Simulation summary

r2SCAN predicts that orthorhombic GaBiGe₆O₁₆ in Pmmn, #59 has a magnetic moment per atom of 0.0 μB per atom.